Computed values

Formula  Case  Theory  Remark  Result
β-silicon nitride  complex of a N monovacancy and Ge at the Si position, charge +1, on the N site with 3 Si at 1.73 to 1.74 Å  DFT-r2SCAN  the vacancy's electrons may be shared out unevenly  Q_Si (Bader, single atom at r = 2.1 Å from the defect centre) 2.51 e; average Bader charge of 3 N atoms 2.3 Å from the defect center -2.10 e; average Bader charge of 2 N atoms 2.9 Å from the defect center -2.31 e; average Bader charge of 2 N atoms 3.0 Å from the defect center -2.33 e; average Bader charge of 2 Si atoms 3.1 Å from the defect center 3.09 e; Q_Si (Bader, single atom at r = 3.2 Å from the defect centre) 3.11 e
gaseous HfCl(OEt)  name: chloro(ethoxo)hafnium  ωB97M-V//ωB97X-D3(BJ)  the spin-orbit correction may lower a closed shell slightly too much  Hf 6s AO contribution to the ionized MO (vertical ionization) 65 %; Hf 5d AO contribution to the ionized MO (vertical ionization) 30 %; residual weight of the vertically ionized orbital after projecting out the occupied free-atom shells 4 %; r.m.s. radius of the orbital that loses an electron on vertical ionisation 1.8 angstrom
gas-phase abstraction Ti(N(CH3)2)4 + CH3 → Ti(CH3NCH2)(N(CH3)2)3 + CH4  -  ωB97X-D3(BJ)  -  doublet TS entropy relative to isolated reactants (T = 298 K, p = 1 bar) -124.4 J/(mol K); ZPVE term in the enthalpy barrier for the doublet channel with respect to infinitely separated reactants -2.6 kJ/mol
bare Co(0001)  reaction Ru(EtCp)2 → C14H17Ru* + H* (by C-H scission; Ru(EtCp)2 = bis(ethylcyclopentadienyl)ruthenium) at a full inhibitor layer of (dimethylamino)trimethylsilane (bound by SiMe3(NMe2) → SiC5H14N* + ½ H2; 2.0 per nm²), less one molecule per cell,, 1.47 nm² cell  r2SCAN+rVV10  not checked against measurements; the top may be a constrained point on the way into the layer  energy of the transition state with respect to the separated reactants -0.12 eV; E_TS − E_IS, with the adsorbed state as initial state (IS) 1.16 eV; ΔE_TS = E_TS(with inhibitor) − E_TS(without inhibitor), best site on each surface 0.49 eV